Computed values

Q: What does hybrid DFT (HSE06) give for Co migration by the interstitial mechanism in Si2N2O [Cmc21] (path: the lowest for long-range travel along one line, charge +1) (remark: not checked against measurements)?
A: The migration energy ΔEm is 0.26 eV.

Q: What does RPBE on rescaled rev-vdW-DF2 geometries give for Zr-doped Rh(110) (one substitutional Zr in the topmost layer) (remark: the same calculation in rev-vdW-DF2 missed its lab check on pure metals)?
A: The substitutional formation energy E_form (Zr supplied by solid zirconium, Rh removed to solid rhodium) is -2.55 eV and the segregation energy relative to the equivalent site 5.2 Å below the surface (negative if this site is favored) is -0.38 eV.

Q: What does ωB97M-V//r2SCAN+rVV10 give for SiH₂Cl₂ on GaN(0001) with 0.75 Cl per top Ga atom (associative (non-dissociative) adsorption at 0.95 nm⁻²) (remark: not checked against measurements; the slab has an unscreened polarization field)?
A: The binding energy to the surface (negative if bound) is -0.34 eV.

Task: estimate the G0W0@ωB97X-D3(BJ)//ωB97X-D3(BJ) result for gaseous PdI (name: palladium monoiodide) (remark: not checked against measurements).
Answer: EB of occupied level 7 (numbered from the HOMO, degenerate levels grouped) 11.5 eV, EB of occupied level 8 (numbered from the HOMO, degenerate levels grouped) 12.3 eV and EB of occupied level 9 (numbered from the HOMO, degenerate levels grouped) 20.0 eV

Q: What does DFT (r2SCAN) give for a Ga atom (bonded to 4 O; 3.63 Å from the defect) at interstitial H (charge +1; as a hydroxyl; nearest metals Zn at 2.4 Å, Zn at 2.4 Å, In at 2.7 Å, In at 2.9 Å and Ga at 3.0 Å) in amorphous In-Ga-Zn oxide (In:Ga:Zn = 3:1:1) (remark: such values missed their lab check; a learned potential made the glass)?
A: The C_Q(⁷¹Ga) is 18.8 MHz and the EFG tensor asymmetry is 0.49.

Q: What does LAK on r2SCAN geometries give for an H on metal at an O vacancy holding one H (charge +1) in amorphous In-Ga-Zn-O (In:Ga:Zn = 2:1:3) (remark: such values missed their lab check, which had only other elements; a learned potential made the glass; some sites include a lasting rearrangement of the glass)?
A: The unsigned quadrupolar coupling C_Q of the ²H nucleus, average of 21 sites is 0.052 MHz, the ²H C_Q magnitude (min. of 21 sites) is 0.034 MHz, the largest absolute ²H quadrupole coupling constant C_Q among 21 sites is 0.090 MHz, the site-to-site variation in the absolute ²H quadrupole coupling constant C_Q (1σ, 21 sites) is 0.014 MHz, the size of the quadrupole coupling C_Q of ²H, mean over the 3 sites where it's bonded to 1 Ga and 1 Zn is 0.070 MHz and the average absolute quadrupolar coupling constant C_Q of H-2, 6 sites bonded to 2 In is 0.046 MHz.

Q: What does hybrid DFT (HSE06) give for substitutional C on the Si site near the SiO₂/4H-SiC(11̄00) interface (0.3 Å into the amorphous SiO2 from interface 1, at a site bonded to 1 C + 3 O, Fermi level at the VBM of 4H-SiC, against graphite and Si) (remark: one site in one model; involves a charge that breaks a bond of the interface's own; not checked against measurements)?
A: The formation energy for a defect charge of -1 is 9.03 eV.

Task: estimate the transition-state theory on r2SCAN+rVV10 result for the etch step (*CH2)SiF3 + HF(g) → *CH3 + SiF4(g) (HF breaking the last Si-C back bond) on SiO₂(101) surface in the α-cristobalite phase with a silanol number of 4.9 OH/nm² (single silanols) (simulation cell of 1.63 nm²) (remark: this method missed its lab check on barriers).
Answer: log base 10 of the number of barrier crossings per second per open site from the gas at 25 °C and 1 Torr -17.4, log base 10 of the number of barrier crossings per second per open site from the gas at 250 °C and 1 Torr -9.1, log base 10 of the number of barrier crossings per second per open site from the gas at 600 °C and 1 Torr -4.5, log base 10 of the per-second reaction rate constant of the adsorbed species at 25 °C -17.1, log base 10 of the per-second reaction rate constant of the adsorbed species at 250 °C -4.7 and log base 10 of the per-second reaction rate constant of the adsorbed species at 600 °C 1.9

Q: What does r2SCAN+rVV10 give for the band of the Hf-O stretch of OH bonded to two Hf (mixed with the bend of OH bonded to two Hf; the higher in wavenumber of 2 such; one mode per cell) at the reacting site after the step O-H* + HfCl4 → O-HfCl3* + HCl on hydroxylated (1̄11) face of monoclinic-phase HfO₂ with singly coordinated OH at 2.3 nm⁻² and bridging OH at 2.3 nm⁻² (in-plane cell area of 1.3 nm²) (remark: the product may have lower forms)?
A: The mean bond distance of the stretching bonds is 2.047 Å and the Cartesian interatomic force constant along the bond is 11.4 eV/Å².

Q: What does r2SCAN + T-matrix and Boltzmann transport give for interstitial Fe in wurtzite ZnO [P63mc] (charge +3, 5 unpaired electrons, no free-carrier scattering, 1e20 defects/cm³, 300 K, relaxation-time approximation) (remark: this method missed its lab check on dopants that give free carriers; the defect's scattering is probably a little low; leaves out scattering by the defect's spin or reorientation)?
A: The cut-off frequency below which phonon modes account for 50% of the lattice heat conduction is 1.9 THz and the phonon mean free path at 50% cumulative thermal conductivity is 47 nm.

Task: estimate the DD-PBE0 on HSE06 geometries result for the (V_O + V_O) complex in monoclinic Ga₂O₃ (charge +1, spin 1/2, on the O site with 3 Ga at a mean 1.91 Å and the O site with 3 Ga at a mean 1.87 Å, about C1 symmetry, nucleus: O with 4 Ga at 1.91 to 2.08 Å, 4.23 Å from the atom with the most spin) (remark: this charge is never the stable one).
Answer: isotropic ¹⁷O hyperfine constant A_iso -37.3 MHz, anisotropic ¹⁷O hyperfine coupling constant b (A∥ = a + 2b) -3.71 MHz, electric quadrupole interaction constant eQV_zz/h of O-17 -2.64 MHz and spin density integrated over the atom's Voronoi cell 0.028 electrons

Task: estimate the DFT (r2SCAN) result for an O atom (bonded to 3 In and 1 Zn; 3.48 Å from the defect) at an O vacancy with one H 3.5 Å away (charge -1; as H on metal; the missing O was bonded to 3 In and 1 Ga; the metals nearest to the vacant site are In at 1.6 Å, In at 1.8 Å, In at 2.2 Å, Zn at 3.5 Å and Ga at 3.6 Å) in amorphous InGaZnO4 (remark: such values missed their lab check; a learned potential made the glass; metals trap two of the electrons, and in HSE06 such forms are almost never as stable as charge +1).
Answer: NQCC C_Q for ¹⁷O 1.89 MHz and EFG tensor asymmetry 0.77